Task: estimate the PBEsol result for Si: silicon with 1 B added and 4 Si removed, in charge state −2, structure 3990b1.
Answer: energy change from the start -0.70 eV